Simulation summary

Compound, Symmetry, System, Theory, Remark, Result
"InGaZnO4 (amorphous, low density, 5.53 g/cm³)", -, "O atom (bonded to 1 Ga and 3 Zn; 3.59 Å from the defect) at an O vacancy (charge +2; the missing O was bonded to 2 In and 1 Ga; nearest metals In at 2.1 Å, In at 2.5 Å, Ga at 2.6 Å, Ga at 3.2 Å and Zn at 3.6 Å)", DFT-r2SCAN, "not checked against measurements; a learned potential made the glass; includes a lasting rearrangement of the glass; without the cell's charged background, about 0.2 eV higher per unit of positive charge; with the core hole its sign may differ", initial-state O 1s binding-energy shift (relative to its element's mean in the defect-free film) -0.29 eV; initial-state O 1s binding-energy shift (relative to the same atom without the defect) 0.00 eV
amorphous SiO2 surface with 1.4 free OH/nm², -, "etch step (*O)2SiF2 + H2O(g) → (*O)SiF2(OH) + *OH (H2O breaking the Si-O back bond; once the site has reacted with 1 HF), site: Si, initial bonds: F 1.58 Å, F 1.58 Å, O 1.59 Å, O 1.60 Å, bond broken: 1.60 Å, cell area: 1.45 nm²", r²SCAN+rVV10, "one patch of a glass that a learned potential made; one site of one small amorphous model; the surface is metastable, as it has a lower form", Si-O distance at the transition state (a bond that the reaction forms) 1.80 Å; O-H distance at the transition state (a bond that the reaction forms) 1.12 Å; O-H distance at the transition state (a bond that the reaction breaks) 1.33 Å; Si-O distance at the transition state (a bond that the reaction breaks) 1.78 Å; lower bound on the transition state's imaginary frequency 895 cm-1
cyclo[CCH2CH2CHCHCH2CH2CH](ads) + O(ads) → cyclo[CCCH2CH2CHCHCH2CH2](ads) + OH(ads) on Ru(0001), -, -, r²SCAN+rVV10//rev-vdW-DF2, not checked against measurements, reaction energy (each species adsorbed separately) 0.22 eV
monoclinic HfO2, P21/c, "interstitial N atom, M_tot = 1 μ_B at q = +2, M_tot = 0 μ_B at q = +1", HSE06 + one-dimensional multiphonon theory, "the host also self-traps holes; from an extrapolated curve; such values missed their lab check badly, and real capture can be far faster", direct multiphonon capture cross-section at 300 K (hole capture at charge +1) 8.4e-17 cm²; direct multiphonon capture cross-section at 150 K (hole capture at charge +1) 1.2e-17 cm²; direct multiphonon capture cross-section at 450 K (hole capture at charge +1) 1.9e-16 cm²; direct multiphonon capture coefficient at 300 K (hole capture at charge +1) 5.5e-10 cm³/s; activation energy of the capture cross-section near 300 K (hole capture at charge +1) 0.06 eV